| Crystal | Symmetry | Case | Functional | Energy of substitution [eV] |
|---|---|---|---|---|
| rhombohedral Ti-Cu-Al compound TiCuAl2 | R-3m, #166 | Ni at the Cu position (Ni_{Cu}) (next to 6 Cu and 6 Ti), sublattice concentration 1/8 | HSE06 hybrid DFT | -0.49 |
| spinel Ni2GeO4 | - | Li at the Ni position (Li_{Ni}), sublattice concentration 1/8 | DFT (PBEsol) | -2.67 |